Simulation summary

amorphous InGaZnO4 (cooled at 270 K/ps), In atom (neighbours O at 2.03, 2.07, 2.11, 2.32 and 2.49 Å; nearest metal Zn at 3.14 Å; 4.53 Å from the defect) at an O vacancy (charge +1; the missing O was bonded to 1 In and 2 Zn; nearest metals Zn at 1.7 Å, In at 1.9 Å, Zn at 2.3 Å, In at 3.3 Å and Zn at 3.3 Å)
functional: r2SCAN
remark: not checked against measurements; a learned potential made the glass; it may ionize in a larger cell; this method's Ga and In couplings were 30 to 70% too small in two measured radicals; the isotropic part lacks core polarization; this form is never the stable one in HSE06
isotropic ¹¹⁵In hyperfine coupling: 68.3 MHz
principal ¹¹⁵In hyperfine value (smallest in size): 67.4 MHz
principal ¹¹⁵In hyperfine value (middle in size): 67.9 MHz
principal ¹¹⁵In hyperfine value (largest in size): 69.5 MHz

amorphous In-Zn oxide (In:Zn = 1:3), O atom (neighbours In at 2.16 Å (which has 6 O), In at 2.16 Å (6 O), In at 2.18 Å (5 O), In at 2.32 Å (6 O)), defect-free, quenched sample 1
functional: LAK ΔSCF on r²SCAN geometries
remark: not checked against measurements; a learned potential made the glass
core-level O 1s binding-energy shift (relative to its element's mean in the defect-free film): -0.20 eV

amorphous InGaO_x (In/Ga = 1/1), O atom (bonded to 1 In and 2 Ga at 1.81 to 2.12 Å), defect-free, quenched sample 3
functional: LAK on r²SCAN geometries
remark: such values missed their lab check; a learned potential made the glass
quadrupole coupling C_Q of ¹⁷O: 4.42 MHz

amorphous InGaO_x (In/Ga = 1/2), In atom (bonded to 6 O; 3.97 Å from the defect) at an O vacancy holding one H (charge +1; as H on metal; the missing O was bonded to 1 In and 3 Ga; nearest metals Ga at 2.1 Å, Ga at 2.1 Å, In at 2.2 Å, Ga at 2.4 Å and Ga at 3.2 Å)
functional: LAK on r²SCAN geometries
remark: such values missed their lab check, which had only other elements; a learned potential made the glass
quadrupole coupling C_Q of ¹¹⁵In: 195 MHz

an As dangling bond (backed by one Al, one Ga and one In) near the interface of Al2O3 on As-terminated In0.5Ga0.5As(001), 1.0 Å into the In0.5Ga0.5As from interface 2, the lower As-terminated (001) face of In0.5Ga0.5As against Al2O3, total charge 0, reaction: As-H + H′2 → As-H′ + HH′
functional: HISS
remark: one path at one site in one model; an end point may not be fully relaxed; the path dips below its end; not checked against measurements
energy of the final state relative to the neutral passivated site alone and H2 in the gas: 0.28 eV

β-Si$_3$N$_4$, iron at an interstitial site, net spin 2 μB at charge 0 and 3 μB at charge -1, in a metastable form at charge -1
functional: DD-r²SCAN
remark: such barriers missed their lab check, and real ones can be far lower
classical capture barrier from the configuration-coordinate curves (electron capture at charge 0): 0.00 eV
Marcus capture barrier (electron capture at charge 0): 0.01 eV

amorphous Si2N2O with 1.7 NH2, 3.4 OH and 3.4 NH per nm², reaction O-[C3H9Si]* + MoO2Cl2 → O-MoOCl2(O[C3H9Si])* at a full inhibitor layer of (dimethylamino)trimethylsilane (bound by SiMe3(NMe2) + H* → SiC3H9* + C2H7N; 2.5 per nm²), less one molecule per cell,, 1.18 nm² cell, gas at 10 Pa
functional: transition-state theory on HSE06-D3(BJ)//r²SCAN+rVV10
remark: not checked against measurements; an unconfirmed saddle; its edge-sharing tetrahedra may be unusually reactive; one patch of a glass that a learned potential made; the slab has a lower form; with estimated vibrations
log10 of the rate constant of the reaction from the adsorbed state in s⁻¹ (400 °C): -4.5

diamond cubic Si, sulfur substitutional, net spin 1 μB at charge +1 and 0 μB at charge 0
functional: HISS
remark: from an extrapolated curve; such barriers missed their lab check, and real ones can be far lower
classical capture barrier from the configuration-coordinate curves (electron capture at charge +1): 0.79 eV

wurtzite GaN [P6$_3$mc, no. 186], boron substituting for gallium adjacent to a nitrogen interstitial, charge +1, spin 1, about Cs symmetry
functional: r²SCAN on HSE06 geometries
net spin on all the B atoms: 0.05 electrons
net spin on all the Ga atoms: 0.12 electrons
net spin on all the N atoms: 1.83 electrons

the reaction Co(iPr-dad)2(g) + 2 SiH2Cl2(g) → CoSi2(s) + 2 CH3CN(g) + 5 C2H2(g) + 2 HCN(g) + 7 H2(g) + 4 HCl(g), iPr-dad: 1,4-diisopropyl-1,4-diazabutadiene
functional: rev-vdW-DF2
remark: this method missed its lab check, putting depositions too far uphill
electronic reaction energy: 21.11 eV
reaction free energy with each gas at 1 bar (200 °C): 6.93 eV
reaction free energy with each gas at 1 bar (300 °C): 4.47 eV
reaction free energy with each gas at 1 bar (400 °C): 1.99 eV

isolated slab with 8 metal-atom layers built from bulk ferroelectric Pca21 Hf$_{0.5}$Zr$_{0.5}$O$_2$ in the (111) orientation, polar axis c, Hf and Zr in alternate planes, with 4 × (O replaced by 2 F) on each face per 45 Å² cell
functional: one-shot HSE06 on r²SCAN+rVV10 orbitals and geometries
remark: not checked against measurements; the k-mesh can miss a band edge
electron affinity (from the bulk band edge, polarization's positive face): 2.77 eV
electron affinity (from the bulk band edge, polarization's negative face): 5.58 eV

SiClOH* on Si-terminated t-WSi$_2$(112)
functional: optB88-vdW//rev-vdW-DF2
remark: the same calculation in rev-vdW-DF2 missed its lab check
formation energy (against H2O(g), SiH4(g), HCl(g) and H2(g)): -2.37 eV

the reaction CH2N* → HCN* + H* on Si-terminated C49-TiSi2(021) (axes a < c < b)
functional: RPBE//rev-vdW-DF2
remark: not checked against measurements
reaction energy (each species adsorbed separately): 0.28 eV

Si–Si bond cleavage by aqueous HF$_2$⁻ at the (100)-like Si(OH)$_2$-Si edge site of the H-terminated Si10 cage cluster, 3 further explicit waters, etchant at 1 mol/L, associative path
functional: LC-ωPBE-D3(BJ)/SMD//B3LYP-D4
remark: this method missed its lab check
Gibbs energy of the product complex relative to the separated reactants (25 °C): -60.8 kJ/mol

Al(N(CH$_3$)$_2$)3* + TiF$_4$* → Al(N(CH$_3$)$_2$)3F* + TiF$_3$* on the Al-terminated Al$_3$Ti(110) surface
functional: harmonic transition-state theory on rev-vdW-DF2
remark: this method missed its lab check on barriers; only an estimate, as no saddle converged
log10 of the forward rate constant in s⁻¹ (200 °C, per site at unit coverages): -1.1
log10 of the forward rate constant in s⁻¹ (300 °C, per site at unit coverages): 1.5
log10 of the forward rate constant in s⁻¹ (400 °C, per site at unit coverages): 3.3
log10 of the backward rate constant in s⁻¹ (300 °C, per site at unit coverages): 9.4

aqueous Si–O bond cleavage by H2O, assisted by H$_3$PO$_4$, in the low-k organosilicate model cluster Si(CH$_3$)(OH)$_2$-OSiH$_3$, 3 further explicit waters, etchant at 1 mol/L, associative path
functional: ωB97M-V/C-PCM//B3LYP-D4
remark: this method missed its lab check
Gibbs energy barrier at 25 °C (largest rise from the reactants or any minimum reached first): 101.0 kJ/mol
log10 of the Eyring rate per bond in s⁻¹ (25 °C, 1 mol/L of etchant): -4.9

S at the Σ11 (113)[1-10] STGB in bcc Mo, one solute atom per 0.99 nm²
functional: PBEsol
remark: only its sign in r2SCAN was checked against measurements
Rice-Wang change in the work of separation per solute atom (negative if embrittling) (solute left where the cleavage finds it): -1.54 eV

Pd_6 on clean Ta-terminated θ-TaN(0001), unreacted with the surface
functional: PBEsol
remark: the same calculation in r2SCAN+rVV10 missed its lab check; a larger cell may hold a lower, longer shape
energy of the heaped or upright form less the flat-lying form: 2.44 eV

4H-SiC, gold substituting for silicon, 4H polytype, hexagonal (h) Si site, neutral, 3 unpaired electrons
functional: r2SCAN
displacement of Au from the lattice site: 0.01 Å

reaction AlBr$_2$I⁺(g) → AlBrI⁺(g) + Br(g)
functional: ωB97M-V//ωB97X-D3(BJ)
remark: not checked against measurements
dissociation energy at 0 K: 1.64 eV

cubic Y$_2$O$_3$ [Ia-3, no. 206], silicon substituting for yttrium, charge +1, C2 symmetry, local vibrational mode: the 3rd highest of 4
functional: r2SCAN
remark: its lab check passed, but had no case like this
harmonic wavenumber: 763 cm-1
harmonic wavenumber (³⁰Si in place of ²⁸Si at the defect's Si): 752 cm-1

(110)-oriented rutile TiO$_2$ with a bare surface, reaction Ti* + CF3COOH(g) → Ti(CF3COO)* + H* (on O) at a top Ti atom (originally bonded to 5 O), 1.15 nm² cell
functional: HSE06-D3(BJ)//r²SCAN+rVV10
remark: not checked against measurements; sensitive to the slab's thickness
reaction energy of the ligand's uptake: -2.25 eV

aqueous conversion of [MoF(OH)3(H2O)2] (distorted octahedral, triplet) to [MoOF(OH)(H2O)2] (square pyramidal, singlet), balanced by liquid water
functional: ωB97M-V/SMD//B3LYP-D4 with no outer waters
remark: not checked against measurements
standard Gibbs energy change at 25 °C: 20.7 kJ/mol

amorphous oxide with a metal composition of In:Ga:Zn = 3:1:2, O atom (bonded to 2 In and 2 Zn; 2.94 Å from the defect) at interstitial H (charge -1; as H on metal; nearest metals In at 1.7 Å, Zn at 2.4 Å, Zn at 2.4 Å, Zn at 2.5 Å and In at 2.8 Å)
functional: HSE06 on r²SCAN geometries
remark: such values missed their lab check; a learned potential made the glass; usually not the lowest form at this charge
quadrupole coupling C_Q of ¹⁷O: 1.53 MHz